Computed values

transition-state theory on ωB97M-V//r²SCAN+rVV10 run on amorphous Al2O3 with 7.2 OH/nm², MoO2Cl2 adsorbed on a full inhibitor layer of 1,2,4-triazole (bound by triazole + OH* → C2H2N3* + H2O; 2.7 per nm²), less one molecule per cell,, supercell area 1.11 nm², p_gas = 10 Pa (remark: not checked against measurements; one patch of a glass that a learned potential made; the slab has a lower form; with estimated vibrations) finished: log10 θ_eq of the intact molecule at 400 °C, neglecting reactions = -2.2
r²SCAN+rVV10 run on α-cristobalite SiO2(101) surface with a coverage of 4.9 F/nm², etch step (*O)SiF3 + CHF3(g) → *OCHF2 + SiF4(g) (CHF3 breaking the last Si-O back bond; once the site has reacted with 2 HF), 1.63 nm² slab model finished: highest occupied orbital energy ε_HOMO of the slab relative to E_vac (post-step, any volatile product removed) = -8.96 eV, E_LUMO of the reacted slab (E_vac = 0, any gas product removed) = -2.03 eV, outward dipole difference per cell, μ_final − μ_initial, between the surfaces after and before the step, with any gaseous product desorbed = 0.15 e Å